siderite (FeCO3) (R-3c) | revTPSS, Reuss's bound, as under hydrostatic pressure | bulk modulus K: 114 GPa [lab value: bulk modulus 117 GPa]
Hf2SnC MAX phase | B3LYP | enthalpy of formation: -0.71 eV per atom
β-NaFeO2-type ZnGeN2 | LAK | computed smallest direct band-gap energy E_g,dir: 2.38 eV [lab value: band gap 3.2 eV]
CeIr2 (Fd-3m) | BEEF-vdW | magnetic moment per atom: 0.00 μB per atom